Calculated properties

| crystal | system | method | remark | hopping barrier for (001) biaxial strain of +2% [eV] | activation energy for migration in the most favorable orientation, uniaxially stressed along [100] to -1% strain [eV] |
|---|---|---|---|---|---|
| rhombohedral LaAlO3 | diffusion of interstitial carbon, path: the lowest for long-range travel, charge -2 | r2SCAN meta-GGA | rough, as the host's stress is far from linear; a rival form or path lies close; it may have changed its form; not checked against measurements | 1.936 | 2.164 |